As measured, CsAlH4 (phase not stated) has a formation enthalpy of -165 kJ/mol (298 K). MACE-MPA-0 (machine-learned potential) predicts that CsAlH₄ (cesium alanate) in I4̄m2 has an E_form of -0.25 eV atom⁻¹.

WC gives BaHfO2F2 in R3m an E_form of -3.62 eV atom⁻¹.

r²SCAN gives SnHf₃O₈ in P4̄m2 (remark: doubtful: it includes the strain energy of another functional's geometry) an E_form of -3.33 eV atom⁻¹.

rVV10 gives Zr₂CH in R3̄m an E_form of -0.69 eV atom⁻¹.

PET-OMat-S (machine-learned potential) predicts that ScAuSSe in R3m has an E_form of -0.88 eV atom⁻¹.

MACE-MPA-0 (machine-learned potential) predicts that Cs2Pb2Cl3Br3 in P-4m2 has an E_form of -1.54 eV atom⁻¹.

PBE+D3(BJ) gives PtSeTe in P3m1 an E_form of -0.38 eV atom⁻¹.

GGA-PBEsol gives Al₂GaLuO₆ in R3 (remark: doubtful: it includes the strain energy of another functional's geometry) an E_form of -2.89 eV atom⁻¹.